Simulation summary

clean Ru(0001), reaction HfCp(NMe2)3 → C11H22HfN3* + H* (by C-H scission; HfCp(NMe2)3 = (cyclopentadienyl)tris(dimethylamido)hafnium) at a full inhibitor layer of trimethoxy(propyl)silane (bound by Si(nPr)(OMe)3 → SiC6H15O3* + ½ H2; 1.9 per nm²), less one molecule per cell,, cell footprint 1.57 nm² / r²SCAN+rVV10 / transition-state C–H distance (reacting atoms) 1.48 angstrom / transition-state H–Ru distance (reacting atoms) 1.69 angstrom / transition-state C–Ru distance (reacting atoms) 2.08 angstrom